DFT results

At the r2SCAN+rVV10 level, Zn2GaSbN4 in Pm shows a formation energy of -0.07 eV per atom.
According to r2SCAN+rVV10, NiSe in Cmc21 (remark: the magnetic order is undecided) has a largest atomic moment of 0.36 μB, a magnetisation of 0.00 T, a size of the spin polarisation at Fermi level of 0.00 % and a lead of parallel spins over the best other order of -1.1 meV per magnetic atom.
According to r²SCAN, ZnMoN2 in R3m has a shear modulus of 117 GPa and a Young's modulus of 305 GPa.
At the r2SCAN+rVV10 level, Mn3SiSe5 in P-1 shows a density of 5.03 g/cm³, an energy above competing phases of 27 meV/atom and a cohesive energy of 3.95 eV/atom.
At the r²SCAN level, WSi3 in Pmma shows a formation energy of -0.13 eV per atom.
According to r2SCAN+U+rVV10, BiCoGaO6 in P321 has a largest atomic moment of 0.95 μB, a magnetisation of 0.00 T and a lead of parallel spins over the best other order of -5 meV per magnetic atom.
According to r²SCAN, Sc8O11 in P212121 (spin polarization neglected) has a theoretical least direct gap of 1.12 eV.
At the r2SCAN+U+rVV10 level, SnV2O5 in P63/mmc shows a density of 5.61 g/cm³, an energy above competing phases of 262 meV/atom and a states at Fermi level of 0.13 per eV per atom.